First-principles data

At the optB88-vdW//rev-vdW-DF2 level, Mo(CH2CHCH2)4* dissociation to Mo(CH2CHCH2)3(CH2CHCH)* + H* on O/Mo(110) with 11.4 O atoms/nm² (1.75 nm² surface supercell) (remark: the same calculation in rev-vdW-DF2 missed its lab check on clean surfaces' barriers; the layer has a lower arrangement that the search missed; the layer rearranges into a higher form than its reference, and a lower one may exist; a lower path may have been missed) shows an activation barrier from the adsorbed reactant of 1.61 eV and an energy of the transition state relative to the gas-phase reactant of 0.39 eV.
According to LDA on r2SCAN+rVV10 geometries, a shorted capacitor of polar (Pca21) Hf0.5Zr0.5O2 (001) between ZrN(001) electrodes (8 cation planes thick, ordered alloy, rock-salt ZrN strained to fit the film, abrupt single-domain model, polarization counted from cubic fluorite, polarized from bottom to top, with one O moved from the film's outermost layer into the electrode at the bottom interface, one per 53 Å², neutral cell) (remark: the same calculation in r2SCAN+rVV10 missed its lab check; the defect may be spread over several sites; includes a slide or shear of the stack; includes the electrode's rearranging) has an energy to move that O into the electrode of 3.20 eV.
At the r2SCAN+rVV10 level, a C atom (bonded to 3 H and N; one of 4 alike) of intact adsorbed SiMe2(NMe2)2 on uncovered (111) face of In2O3 in its bixbyite form (adsorbed at a surface density of 0.56 × 10¹⁴ per cm²) shows a shortest bond length C-H of 1.09 Å, a longest bond length C-H of 1.10 Å, a bond length C-N of 1.49 Å and a height above the adsorbate-free surface's top heavy atom of 1.5 Å.
At the DFT-HSE06 level, interstitial-type O defect near the interface of a monoclinic HfO2(001) layer on non-crystalline SiO2 (amorphous SiO2 layer, 5.5 Å away from interface 1, bonded to 1 oxygen when the charge is +2 and to 2 silicon when it is -2) (remark: one site in one model; a metastable level; includes a wider rearrangement of the stack; the defect moves or rebonds away from this site; its depth differs with its charge; this method missed its lab check; includes rebonding) shows a vertical level above valence band of monoclinic HfO2 (charge -1 to 0) of 0.33 eV, a relaxation energy after the vertical transition (charge -1 to 0) of 3.10 eV and a mass-weighted displacement ΔQ between the charge states (0/-1) of 18.8 amu^½ Å.
At the ωB97X-D3(BJ) level, the gas-phase protolysis NbBr5 + HN(CH3)2 → Nb(N(CH3)2)Br4 + HBr shows a Nb-Br distance (reacting bond in the first reactant) of 2.45 Å, a Nb-Br Mayer bond order (reacting bond in the first reactant) of 1.16, a Hirshfeld charge on the Nb in the first reactant of 0.61 e, a H-N distance (reacting bond in the second reactant) of 1.01 Å and a H-N Mayer bond order (reacting bond in the second reactant) of 0.98.
At the rev-vdW-DF2//r2SCAN+rVV10 level, the removal of one surface atom as C(g) on diamond(111), with one H on each top C atom, after adsorbing 18.3 O per nm² (surface unit cell of 0.88 nm²) (remark: not checked against measurements; an upper bound) shows a removal energy (at the easiest site found, with any ligands taken from the surface) of 12.04 eV.
At the PBE0-D3(BJ) on r2SCAN+rVV10 geometries level, the reaction In-O + H2 → In-H + H-O of one molecule with one In-O bond in vitreous InGaZnO4 (one site picked for a low TS, d(In–O) = 2.09 Å, CN(attacked In) = 5 O, CN(leaving O) = 1 Zn + 2 In, angles to the bond at O = 93°, 132°) (remark: a learned potential made the glass; reducing the cations instead may be far more favourable) shows a theoretical gap of the cell at Γ (at the transition state) of 3.25 eV and a theoretical gap of the cell at Γ (in the product) of 3.07 eV.
According to HSE06-D3(BJ) on r2SCAN+rVV10 geometries, one Br atom on free-standing graphene with a six-atom hole (one ring) (remark: barely checked against measurements; a lower site may be missing) has a binding energy (at its deepest site, against the free atom, positive if bound) of 4.08 eV, an energy relative to ½ Br2 (at its deepest site) of -2.93 eV and an energy relative to an adatom on the pristine sheet (at its deepest site) of -3.50 eV.
At the r2SCAN molecular dynamics level, the recoil ejection of HfF from the surface of reconstructed bare monoclinic HfO2(001) with 5.7 nm⁻² of O sites then each taken by 2 F (12.41 eV recoil of HfF as a whole along the outward surface normal, 3 Hf-O and 3 Hf-F bonds to the surface, Hf 1.69 Å below the highest atom, 1.06 nm² cell, 0 K, single trajectory, departing fragment = kicked atoms plus any ligands still attached, minus any atoms that broke away) (remark: may be off, as the trajectory didn't conserve energy well) shows a force pulling the departing fragment back (at 15.74 fs) of 3.65 eV/Å, a force pulling the departing fragment back (at 32.63 fs) of 4.34 eV/Å, a force pulling the departing fragment back (at 49.09 fs) of 4.99 eV/Å, a force pulling the departing fragment back (at 69.67 fs) of 4.86 eV/Å, a force pulling the departing fragment back (at 99.67 fs) of 3.33 eV/Å and a force pulling the departing fragment back (at 138.33 fs) of 0.67 eV/Å.
According to r2SCAN+rVV10, CH4 on Ge(110) terminated by one H atom per surface Ge atom (coverage 0.74 × 10¹⁴ cm⁻², molecular state) has a net Bader charge on the adsorbate of -0.01 e and a vacuum level shift on adsorption of -0.02 eV.
At the DFT-r2SCAN level, a Ga atom (bonded to 5 O; 3.98 Å from the defect) at an O vacancy holding one H (charge +1; as H on metal; the missing O was bonded to 1 In, 1 Ga and 1 Zn; nearest metals In at 1.7 Å, Zn at 2.1 Å, Ga at 2.4 Å, In at 3.2 Å and In at 3.4 Å) in amorphous In-Ga-Zn oxide (In:Ga:Zn = 2:3:1) (remark: not checked against measurements; a learned potential made the glass; includes a lasting rearrangement of the glass; without the cell's charged background, about 0.2 eV higher per unit of positive charge; with the core hole its sign may differ) shows an initial-state Ga 1s binding-energy shift (relative to its element's mean in the defect-free film) of -0.29 eV and an initial-state Ga 1s binding-energy shift (relative to the same atom without the defect) of -0.01 eV.
According to rev-vdW-DF2, an ordered monolayer of the phosphonic acid C10H6F17O3P (R-PO(OH)2 → RPO3H* + ½ H2, R = 1H,1H,2H,2H-perfluorodecyl) on uncoated θ-TaN(0001) whose outermost layer is Ta (2.69 molecules per square nanometre, with 1 in the computational cell) (remark: this kind of calculation missed its lab check; such tilts were far too large; a packing that reacted further is lower, so the layer may not last) has a tilt of the tails from the surface normal of 51 degrees.
At the PBEsol on HSE06 geometries level, Cl on O's site next to Y on Al's site in alpha-Al2O3 in R-3c (charge +2, spin 1/2, about C1 symmetry, nucleus: Al with 5 O at 1.78 to 2.02 Å, 2.37 Å from the atom with the most spin) (remark: the isotropic part lacks core polarization) shows an isotropic ²⁷Al hyperfine coupling a of -8.55 MHz and an axial ²⁷Al hyperfine coupling b (A∥ = a + 2b) of 0.59 MHz.
At the ωB97X-D3(BJ) level, the transition state of the gas-phase protolysis MoO2(acac)2 + HN(CH3)2 → MoO2(N(CH3)2)(acac) + Hacac (singlet path; Hacac: acetylacetone (enol), acac: acetylacetonate) shows a H-O distance (forming bond) of 1.03 Å and a H-O Mayer bond order (forming bond) of 0.80.
At the LC-ωPBE-D3(BJ)/SMD//B3LYP-D4 with no outer waters level, the aqueous conversion of [Mg(C2H4NO2)(OH)(H2O)3] (octahedral, singlet, ligand bound by 1 amine N and 1 carboxyl O) to [Mg(C2H4NO2)(OH)(H2O)4] (octahedral, singlet, ligand bound by 1 carboxyl O) (balanced by liquid water; ligand, in any protonation state: glycinate) (remark: not checked against measurements) shows a standard Gibbs energy change at 25 °C of 23.2 kJ/mol.
At the ωB97M-V//ωB97X-D3(BJ) level, gas-phase H2O activation by Ru(CH2CHCHCH2)(CO)2 through oxidative addition to yield RuH(CH2CHCHCH2)(OH)(CO)2 shows a Eckart tunneling factor at the highest transition state (100 °C) of 2.4, a Eckart tunneling factor at the highest transition state (200 °C) of 1.7, a Eckart tunneling factor at the highest transition state (300 °C) of 1.4 and a Eckart tunneling factor at the highest transition state (400 °C) of 1.3.
At the HSE06 on r2SCAN geometries level, an O atom (bonded to 3 In and 1 Ga; 3.30 Å from the defect) at an O vacancy (charge 0; the missing O was bonded to 1 In and 2 Ga; nearest metals Ga at 1.5 Å, In at 1.6 Å, Ga at 2.6 Å, Ga at 3.3 Å and In at 3.4 Å) in amorphous In-Ga oxide (In:Ga = 1:1) (remark: such values missed their lab check; a learned potential made the glass) shows a quadrupole coupling C_Q of ¹⁷O of -3.61 MHz.
At the RPBE on r2SCAN geometries level, Ir diffusing by the vacancy mechanism in RuSi (ruthenium monosilicide) in Pm-3m (substitutional on the Ru site, paired with a Ru vacancy, chemical potentials limited by the elemental phases or spontaneous vacancy formation, competing compounds neglected) (remark: the same calculation in r2SCAN missed its lab check; an upper bound; diffusion in real samples may be far faster) shows an activation energy of diffusion with equilibrium vacancies (Ru-rich) of 4.63 eV and an activation energy of diffusion with equilibrium vacancies (Si-rich) of 4.16 eV.
According to DFT-HSE06, Li on Ga's site next to a vacancy of O in beta-Ga2O3 in C2/m (charge -1, spin 1/2, on the O site with 3 Ga at a mean 1.91 Å and the Ga site with 6 O at a mean 2.00 Å, about C1 symmetry, nucleus: O with 3 Ga at 1.85 to 1.91 Å, 3.45 Å from the atom with the most spin) (remark: this charge is never the stable one) has a principal ¹⁷O hyperfine value (smallest in size) of -12.0 MHz, a principal ¹⁷O hyperfine value (middle in size) of -12.1 MHz, a principal ¹⁷O hyperfine value (largest in size) of -18.6 MHz and a core-polarization part of the isotropic ¹⁷O hyperfine coupling of 1.38 MHz.
At the r2SCAN ΔSCF level, an O atom (neighbours Ga at 1.88 Å (which has 4 O), Zn at 1.97 Å (4 O), In at 2.22 Å (5 O), In at 2.33 Å (5 O); 2.85 Å from the defect) at interstitial H (charge -1; as H on metal; nearest metals In at 1.8 Å, Zn at 2.7 Å, In at 2.9 Å, In at 3.3 Å and Ga at 3.3 Å) in a-InGaZnO (In:Ga:Zn = 10:1:1) (remark: not checked against measurements; a learned potential made the glass; the structure isn't a minimum in HSE06; usually not the lowest form at this charge; without the cell's charged background, about 0.2 eV higher per unit of positive charge) shows a core-level O 1s binding-energy shift (relative to its element's mean in the defect-free film) of 0.53 eV.
According to r2SCAN-D4/SMD//B3LYP-D4, the aqueous cleavage of the Sc-O bond of Sc(OH)2(H2O)-OSi(OH)3 (a cluster model of a silicate of Sc) by F⁻ (3 further explicit waters, etchant at 1 mol/L, a path on which the metal first binds the new group) (remark: this method missed its lab check; the change with temperature is unreliable; the metal has fewer neighbors than in many solids, so may react far more easily than its film; the metal may hold too few waters; ωB97M-V's barriers on metals are below measured ones; forms with a further bridge, which can be much lower, were left out) has a log10 of the Eyring rate per bond in s⁻¹ (80 °C, 1 mol/L of etchant) of 6.9.
At the PBEsol on r2SCAN geometries level, Bi on the C site (BiC) in titanium aluminum carbide Ti2AlC in P6_3/mmc (remark: not checked against measurements) shows a solution energy (against bulk Bi and diamond) of 8.07 eV.
At the r2SCAN+rVV10 level, the Ti/o-Hf0.5Zr0.5O2/Ti stack in short circuit ((001)-oriented Pca2_1 film, (0001)-oriented metal) (8 cation planes thick, ordered alloy, hcp Ti strained to fit the film, abrupt single-domain model, polarization counted from cubic fluorite, polarized from bottom to top, with one O moved from the film's outermost layer into the electrode at the top interface, one per 79 Å², neutral cell) (remark: this method missed its lab check; the film became distorted at an interface) shows an energy to move that O into the electrode of -0.58 eV.
At the DFT-r2SCAN level, In diffusing by the vacancy mechanism in PtAl2 (platinum dialuminide) in Fm-3m (occupying the Al lattice site, associated with a missing Al atom) (remark: not checked against measurements) shows a solute-vacancy binding energy (positive if they attract) of 0.20 eV.